{"formula": "4H-carborundum", "sg": "P63mc", "case": "zinc atom occupying a silicon lattice site, 4H polytype, Si(h) site, q = -2, no phonon-carrier scattering, defect concentration 1×10²⁰ cm⁻³", "xc": "r²SCAN + T-matrix and Boltzmann transport", "remark": "this method missed its lab check on dopants that give free carriers", "avg. phonon-defect scattering rate (ΔM only, f = 2 THz) [ns⁻¹]": 0.14, "avg. phonon-defect scattering rate (ΔM only, f = 3 THz) [ns⁻¹]": 0.85, "avg. phonon-defect scattering rate (ΔM only, f = 4 THz) [ns⁻¹]": 3.6, "avg. phonon-defect scattering rate (ΔM only, f = 6 THz) [ns⁻¹]": 56, "avg. phonon-defect scattering rate (ΔM only, f = 8 THz) [ns⁻¹]": 130, "avg. phonon-defect scattering rate (ΔM only, f = 12 THz) [ns⁻¹]": 53}